DFT results

- wurtzite AlN with 12.5% Ca and 12.5% Zr on the cation sublattice, stress-free, one quasi-random Al36Ca6Zr6N48 cell: GGA-PBEsol static dielectric constant perpendicular to c at fixed strain 10.26, c-axis static dielectric constant, strain-clamped 13.19
- gas-phase ion-pair formation e⁻ + InMe2(NC4H8) → InMe(NC4H8)⁺ + CH3⁻ + e⁻, ligand: pyrrolidino: PBE0-D3(BJ)//ωB97X-D3(BJ) (remark: not checked against measurements) 0 K thermochemical threshold energy 8.70 eV
- non-crystalline In-Zn oxide of metal composition In:Zn = 1:3, O atom (bonded to 1 In and 3 Zn; 3.05 Å from the defect) at an O vacancy holding two H (charge +2; as one H on metal and a hydroxyl; the missing O was bonded to 1 In and 3 Zn; nearest metals Zn at 2.0 Å, Zn at 2.3 Å, Zn at 2.4 Å, In at 2.4 Å and Zn at 3.2 Å): r²SCAN (remark: not checked against measurements; a learned potential made the glass; without the cell's charged background, about 0.2 eV higher per unit of positive charge; with the core hole its sign may differ) initial-state contribution to the O 1s binding energy shift from the average over O atoms in the defect-free film 0.44 eV, O 1s binding energy shift without final-state effects, relative to the same atom in the absence of the defect 0.23 eV
- bare W(110), reaction [C2H5S]* + Hf(NMe2)4 → NMe2* + [C2H5S]Hf(NMe2)3 (Hf(NMe2)4 = tetrakis(dimethylamido)hafnium) at a full inhibitor layer of diethyl sulfide (bound by Et2S → C2H5S* + C2H5*; 2.7 per nm²), 1.48 nm² cell: optB88-vdW//r2SCAN+rVV10 (remark: not checked against measurements) adsorbed-product state energy with respect to the isolated reactants 1.33 eV, reaction energy to the fully separated products, referenced to the separated reactants 2.01 eV
- reaction Ir(acac)* → Ir* + acac* on Ir(211), acac: acetylacetonate: harmonic transition-state theory on RPBE//rev-vdW-DF2 (remark: the saddle is mainly another motion than the bond's breaking) log10 of the forward rate constant in s⁻¹ at 200 °C 7.0, log10 of the forward rate constant in s⁻¹ at 300 °C 8.1, log10 of the forward rate constant in s⁻¹ at 400 °C 8.8, log10(k_rev/s⁻¹) at 300 °C, per site at unit coverages 6.0
- bare a-InGaZnO₄ surface, P atom (bonded to 3 H, and to Zn of the surface) of intact adsorbed PH3, coverage 0.86 per nm²: r2SCAN ΔSCF on r2SCAN+rVV10 geometries (remark: its lab check passed, but had no case like this; one small patch, and a learned potential made the glass) phosphorus 2p3/2 ionisation energy referred to the adsorbate-free surface's vacuum level after calibration against a single measured line 137.95 eV
- a-Al₂O₃/a-SiO₂ stack, Al atom (bonded to 3 O at 1.77 to 1.78 Å and 1 Si at 2.39 Å; 1.6 Å from the defect's centre; 2.0 Å into the amorphous Al2O3 from the interface) at an O vacancy (charge 0; 0.6 Å into the amorphous Al2O3 from the interface) in a stack: HSE (remark: one small model of the interface) ground-state IAO charge of Al 0.99 e
- epsilon-NiIn [#191], r2SCAN structure: LAK + Boltzmann transport with a constant mean free path (remark: the same calculation in r2SCAN missed its lab check; so anisotropic that a polycrystal's value can lie far from the mean) apparent Hall density at T = 295 K based on the magnitude of the average R_H 1.16 ×10²² cm⁻³, Hall mobility at 295 K divided by the mean free path in nm 3.94 cm²/Vs
- intermediate in the aqueous cleavage of the Ti-N bond of Ti(OH)3-NH2 (a cluster model of the oxidised surface of a nitride of Ti) by HF, 3 further explicit waters, etchant at 1 mol/L, a path on which the metal first binds the new group; at this point: with the bond whole and a new group other than water on the metal: B3LYP-D4/C-PCM Ti–N_LG distance (LG: leaving group) 2.185 Å, internuclear separation R(Ti–F) of the new bond 1.870 Å, entering group–reaction centre–leaving group bond angle 85 degrees
- initially bare Si(100), with buckled dimers (p(2×2)), then modified (added Cl: 5.1 per nm²), recoil ejection of SiCl from the surface, kick along the outward normal to the group SiCl as a whole, which has 3 Si-Si bonds to the surface and whose Si lies 1.94 Å below the highest atom, 1.18 nm² cell at 0 K: r2SCAN molecular dynamics (remark: this method missed its lab check on differences between elements' cohesive energies; the threshold for a recoil of one of its atoms alone could be quite different) recoil energy threshold 9.04 eV, recoil threshold energy normalised by the frozen-atom removal energy 1.47
- β-Si₃N₄(0001) with 6.0 NH₂/nm² and 6.0 NH/nm², band of the twist of NH2 bonded to Hf and Si (mixed with the wag of NH2 bonded to Hf and Si; the higher in wavenumber of 2 such; one mode per cell) at the reacting site after the step N-HfCl3* + NH3 → N-HfCl2(NH2)* + HCl (earlier: HfCl4 binds at N-H and loses Cl as HCl), 1.5 nm² cell: GGA-PBEsol (remark: such values missed their lab check in r2SCAN+rVV10; the product may have lower forms) harmonic frequency ω 1080 cm⁻¹
- Mo3Al [Pm-3n], O trapped at a vacancy of Al: PBEsol on rescaled r2SCAN geometries (remark: not checked against measurements) log10 of the vacancy concentration per host atom required to trap 50% of the O at 100 °C -24.8, log10 of the vacancy concentration per host atom required to trap 50% of the O at 400 °C -13.9, log10 of the vacancy concentration per host atom required to trap 50% of the O at 800 °C -8.8
- 7 at.% F-doped silica glass (SiOF) modeled as Si₃₆F₈O₆₈, reaction Si-F + H2O → Si-OH + HF of one molecule with one Si-F bond, at one 1.58 Å bond picked for a low product, with the attacked Si bonded to 1 F and 3 O, and the leaving F to 1 Si: transition-state theory on r2SCAN+rVV10 (remark: not checked against measurements; the glass is a bond-switching model; no tunnelling or back reaction) lg A at 25 °C (prefactor A in s⁻¹, incl. ZPVE contribution) 11.6, common logarithm of the rate constant in s⁻¹ at T = 400 °C, given a molecule neighboring the bond -0.6, log10 of the reaction rate per bond in s⁻¹ at 400 °C, in equilibrium with the gas at 1 bar -2.4, lg A at 400 °C (prefactor A in s⁻¹, incl. ZPVE contribution) 10.7, common logarithm of the rate constant in s⁻¹ at T = 900 °C, given a molecule neighboring the bond 3.9, log10 of the reaction rate per bond in s⁻¹ at 900 °C, in equilibrium with the gas at 1 bar 0.7
- decomposition of adsorbed CH₃NC(CH₃)(O)NCH₃ to adsorbed CH₃NC(CH₃)O and adsorbed CH₃N on the Ni(111) surface: r2SCAN+rVV10//rev-vdW-DF2 (remark: the same calculation in rev-vdW-DF2 missed its lab check) activation energy from the adsorbed reactant 0.29 eV
- bare Ru(0001), bis(ethylcyclopentadienyl)ruthenium adsorbed, 1.01 nm² cell: transition-state theory on optB88-vdW//r2SCAN+rVV10 (remark: not checked against measurements; crowded by its periodic images; the adsorbed molecule has a nearly broken bond) k_B T² d ln k_des/dT for molecular desorption at 250 °C 2.27 eV, log10(k_des/s⁻¹) for molecular desorption at 150 °C -8.7, log10(k_des/s⁻¹) for molecular desorption at 250 °C -3.5, log10(k_des/s⁻¹) for molecular desorption at 350 °C 0.0, log10(k_des/s⁻¹) for molecular desorption at 450 °C 2.5
- gaseous InMe(CF3)⁻, anion of: methyl(trifluoromethyl)indium: ωB97M-V//ωB97X-D3(BJ) spin degeneracy of the electronic ground state 1
- NH₃-facilitated reaction of water with SiH(SiH₃)₂-SiH₃ (a silicon cluster model) that breaks the Si–Si bond in aqueous solution, 3 further explicit waters, etchant at 1 mol/L, associative path: LC-ωPBE-D3(BJ)/SMD//B3LYP-D4 (remark: this method missed its lab check) Gibbs energy ΔG of the post-reactive complex relative to the reactants at infinite separation (25 °C) -21.7 kJ mol⁻¹
- amorphous InGaZnO_x (In/Ga/Zn molar ratio 5/1/6), O atom (bonded to 2 In and 1 Ga; 3.36 Å from the defect) at interstitial H (charge +1; as a hydroxyl; nearest metals Zn at 2.5 Å, Zn at 2.6 Å, In at 2.6 Å, In at 2.6 Å and In at 2.8 Å): HSE06 on r2SCAN geometries (remark: such values missed their lab check; a learned potential made the glass) ¹⁷O quadrupolar coupling constant C_Q 5.35 MHz
- α-quartz SiO2 [P3221], Y on Si's site, net spin 2 μB at charge +1 and 1 μB at charge 0: HSE (remark: it has rearranged away from the named sites; the same atoms are lower as another defect; the carrier changes its orbital on the way; from an extrapolated curve; such barriers missed their lab check, and real ones can be far lower) classical barrier for hole capture at charge state 0 (configuration-coordinate diagram) 0.02 eV
- bare Cu(111), reaction CoCp2 → C10H9Co* + H* (by C-H scission; CoCp2 = bis(cyclopentadienyl)cobalt), 0.88 nm² cell, gas at 10 Pa: transition-state theory on r2SCAN+rVV10 (remark: this method missed its lab check on sticking probabilities) Arrhenius activation energy of the reaction from the adsorbed state at 250 °C 0.86 eV, log10(A / s⁻¹) for the reaction from the adsorbed state at 250 °C 11.8, log10 k_fwd (k_fwd in s⁻¹, adsorbed reactant) at 250 °C 3.5, log10 of the reverse rate constant in s⁻¹ at 250 °C 4.0, base-10 logarithm of the reactive sticking coefficient, 250 °C -3.7
- product-side complex on the gas-phase ligand-exchange pathway from MoOCl₃ + AlH(CH₃)₂ to MoH(O)Cl₂ + Al(CH₃)₂Cl, doublet: PW6B95-D3(BJ)//ωB97X-D3(BJ) (remark: not checked against measurements) ΔH(298 K) relative to separated reactants -191.0 kJ mol⁻¹
- gas-phase dissociation Mg(NH2)(NEt2) → Mg(NEt2) + NH2: PBE0-D3(BJ)//ωB97X-D3(BJ) (remark: not checked against measurements) BDE at 0 K 3.43 eV
- AlN(10-10), with one NH2 on each top Al and one H on each top N, reaction N-AlMe2* + NH3 + NH3 → N-AlMe(NH2)* + CH4 + NH3 (co-reactant's ligand exchange; following N-H* + AlMe3 → N-AlMe2* + CH4; the grafted Al is bonded to one N and one NH2 of the surface), 0.93 nm² cell: transition-state theory on HSE06-D3(BJ)//r2SCAN+rVV10 (remark: r2SCAN+rVV10 missed its lab check on barriers; a higher saddle may lie on the way) log₁₀ of the first-order rate constant for reaction from the adsorbed state, in s⁻¹, at 100 °C -16.6, log₁₀ of the first-order rate constant for reaction from the adsorbed state, in s⁻¹, at 200 °C -10.8, log₁₀ of the first-order rate constant for reaction from the adsorbed state, in s⁻¹, at 300 °C -7.0, log₁₀ of the first-order rate constant for reaction from the adsorbed state, in s⁻¹, at 400 °C -4.3
- NiAs-type CuSn [#194], r2SCAN structure: r2SCAN + spin-orbit coupling + Boltzmann transport with a constant relaxation time (remark: the same calculation in r2SCAN missed its lab check on Hall coefficients for a constant mean free path) weak-field ordinary Hall coefficient at 295 K with the magnetic field along the a axis -0.330 ×10⁻¹⁰ m³/C, low-field ordinary Hall coefficient R_H at 295 K for B ∥ c -0.681 ×10⁻¹⁰ m³/C, orientation-averaged normal Hall coefficient at 295 K (low field, negative for n-type conduction) -0.447 ×10⁻¹⁰ m³/C